Calculated properties

formula & system & theory & remark & result \\
\hline
polar o-phase (Pca21) Hf$_{0.5}$Zr$_{0.5}$O$_2$ (010) film with 6 layers of metal ions and vacuum on both sides & adsorbate-free, polar along c, Hf and Zr ordered in alternate layers & r2SCAN+rVV10 & not checked against measurements; the k-mesh can miss a band edge & ionisation energy (mean of both faces) 7.39 eV; electron affinity (mean of both faces) 3.21 eV; calculated band gap (counting any surface states) 4.19 eV \\
vacuum-separated ZrO$_2$ (100) slab containing 6 cation layers and constructed from the monoclinic structure (space group P21/c) & HF coverage of 1 per 28 Å² on each side & r2SCAN+rVV10 & not checked against measurements; sensitive to the arrangement of H; the k-mesh can miss a band edge & ionisation energy (mean of both faces) 8.26 eV; electron affinity (mean of both faces) 3.98 eV; calculated band gap (counting any surface states) 4.29 eV \\
vacuum-separated HfO$_2$ (011) slab containing 8 cation layers and constructed from the monoclinic structure (space group P21/c) & substitutional NH on O sites, 3 per side per 37 Å² cell & one-shot HSE06 on r2SCAN+rVV10 orbitals and geometries & this method missed its lab check; sensitive to the arrangement of H; the k-mesh can miss a band edge & ionisation energy (from the bulk band edge, mean of both faces) 6.34 eV \\